crystal, symmetry, theory, result, experimental value
Ca3N2, P-3m1, HSE, computed band gap 2.82 eV, "Ca3N2 (α, anti-bixbyite, Ia-3): band gap = 1.55 eV"
ScZn2Ga, P4/mmm, r²SCAN, wavelength (dip in reflectance) 660 nm; reflectance (dip in reflectance) 50 %, -